- zinc tungsten oxide (Zn2WO5) [Pc]: r²SCAN energy of formation -1.95 eV per atom
- Mn-Ir compound Mn3Ir [P6_3/mmc]: r²SCAN volume 14.1 Å³ per atom
- Mn-Hf-Al compound Mn2HfAl [Fm-3m], (100)-oriented surface: r²SCAN surface energy 1.71 J/m²
- gold aluminum silicide (Au6AlSi) [C2]: r²SCAN density 14.63 g/cm³, energy above competing phases 59 meV/atom, cohesive energy 3.68 eV/atom, states at Fermi level 0.23 per eV per atom
- NaCaVO4 [Cmcm]: HSE calculated band gap 5.32 eV
- AgSbSe [Pnma], (100) surface: r2SCAN+rVV10 ionization potential 4.72 eV
- chalcopyrite lithium gallium telluride [I-42d]: r2SCANh net moment 0.00 μB per atom
- MgScAlSe4 [Imma]: r²SCAN energy of formation -1.46 eV per atom